Ti2V3CN4 (P-6m2), on the lattice of Ti2Nb3CN4 | MS-PBEl | computed energy band gap: 0.00 eV
Ti2RhPtGe2 (P-6m2) | DFT-PBEsol | computed energy band gap: 0.00 eV
BaCaZnBiAs (Cmc21) | DFT-HSE06 | computed energy band gap: 0.55 eV
In2PbCl6 (R3), on the lattice of In2PbBr6 | vdW-DF-C09 | computed energy band gap: 2.51 eV